Computed values

| Crystal | Space group | Functional | Remark | Result |
|---|---|---|---|---|
| Sr2RhSn | Amm2 | r2SCAN meta-GGA | - | bulk modulus B 35 GPa |
| MnIr₂Cu | P4/nmm | r2SCAN meta-GGA | - | heat of formation -0.17 eV per atom |
| Dy₂Pt₂O₇ | Fd3̄m | HSE06 hybrid DFT | 4f levels left out | theoretical minimum vertical gap between the valence and conduction bands 3.61 eV |
| InAlO3 | R3c | HSE06 with spin-orbit coupling where it matters, over all directions | - | conduction-band effective mass 0.32 m_0 |
| (010) NbGaSi surface | Cmcm | r2SCAN meta-GGA | - | work function Φ 4.27 eV |
| BaCu₂O₄ | P4/mnc | r2SCAN+U | - | theoretical bandgap 1.39 eV |
| Li₇CaCo₁₀Al₁₂ | Amm2 | r2SCAN meta-GGA | - | D_calc 3.81 g/cm³; cohesion energy 3.79 eV per atom; electronic density of states at the Fermi level N(EF) 0.372 per eV per atom |
| (100) Li₂HgCl₄ surface | Fd3̄m | HSE06, as a correction to r2SCAN+rVV10 | about 0.5 eV more on a face of like energy | HSE06-calculated ionization energy (IE) 8.18 eV; electron affinity (EA) from the HSE06 hybrid functional 4.41 eV |
| (111) Sc₂W₅B₇ surface | Cmcm | r2SCAN meta-GGA | - | work function Φ 4.34 eV |
| (210) ullmannite-type BiIrSe surface | - | r2SCAN meta-GGA | - | surface energy γ 0.97 J/m^2 |
| BaIrSi | Cmce | r2SCAN meta-GGA | - | lowest antisite pair formation energy 2.29 eV |
| KTh₂O₂Te₂Cl | P4/nmm | r2SCAN+rVV10 | - | V/N 24.8 Å3/atom |